DFT results

At the r2SCAN+rVV10 with HSE06 band edges level, ML PbI$_{2}$ on a Tl (0001) electrode (remark: this method failed a lab check: a barrier's change between two contacts, against spectra) shows a Φ$_{Bp}$ of 3.01 eV. According to r2SCAN with HSE06 band edges, a film of Re$_{3}$Ti on ZrO$_{2}$ (remark: a learned potential made the glass; doubtful) has a Φ$_{Bp}$ of 3.88 eV. According to r2SCAN with hybrid band edges, the P$_{0.8}$Al$_{0.2}$O$_{2.3}$/GaN insulator-semiconductor interface (remark: a learned potential made the glass) has a valence-band edge of the semiconductor above that of the insulator of 1.19 eV. At the r2SCAN with hybrid band edges level, the Y$_{0.6}$Si$_{0.4}$O$_{1.7}$/4H-SiC insulator-semiconductor interface (remark: a learned potential made the glass) shows a valence-band edge of the semiconductor above that of the insulator of 2.44 eV. According to r2SCAN with HSE06 band edges, a film of Au$_{3}$Ca on Al$_{2}$O$_{3}$ (remark: a learned potential made the glass; doubtful) has a Φ$_{Bp}$ of 4.49 eV. According to r2SCAN with hybrid band edges, amorphous Si0.8Al0.2O1.38N0.35 on 4H-SiC (remark: a learned potential made the glass) has a valence-band edge of the semiconductor above that of the insulator of 2.08 eV. According to r2SCAN+rVV10 with HSE06 band edges, I4/mmm HfH2(101) on F-43m InSb(100) (remark: this method failed a lab check: a barrier's change between two metals on one substrate) has a Φ$_{Bp}$ of 0.162 eV. At the r2SCAN with HSE06 band edges level, a film of BaPt on SiO$_{2}$ (remark: a learned potential made the glass; doubtful) shows a Φ$_{Bp}$ of 6.37 eV. According to r2SCAN with HSE06 band edges, Ga3Ba on amorphous SiO2 (remark: a learned potential made the glass; doubtful) has a Φ$_{Bp}$ of 6.43 eV. At the r2SCAN with HSE06 band edges level, a film of CaLa on HfO$_{2}$ (remark: a learned potential made the glass; doubtful) shows a Φ$_{Bp}$ of 4.57 eV. At the r2SCAN+rVV10 with HSE06 band edges level, monolayer PbI2 on VS2 (remark: this method failed a lab check: a barrier's change between two contacts, against spectra) shows a Φ$_{Bp}$ of 1.28 eV. At the r2SCAN with hybrid band edges level, the Sc$_{0.8}$Hf$_{0.2}$O$_{0.97}$N$_{0.42}$/4H-SiC insulator-semiconductor interface (remark: a learned potential made the glass) shows a valence-band edge of the semiconductor above that of the insulator of 0.911 eV.